{"formula": "rhombohedral In2ZrI6", "sg": "R-3, rhombohedral", "case": "two-dimensional (2D) nanosheet, 1-layer", "xc": "HISS", "IP [eV]": 6.13}
{"formula": "YNi2Zn3", "sg": "P6/mmm", "xc": "HSE06 hybrid DFT", "density of states within about 0.4 eV of the Fermi energy [states/eV per atom]": 0.450}
{"formula": "Pt5NiCu4", "sg": "P4/mmm", "case": "(110) surface, 5.8 Å film", "xc": "r2SCAN meta-GGA", "remark": "doubtful", "work function φ [eV]": 5.27}
{"formula": "antifluorite Li2O", "case": "P_O, sublattice concentration 1/16", "xc": "MACE-MPA-0 (machine-learned potential)", "substitution energy [eV]": 6.66}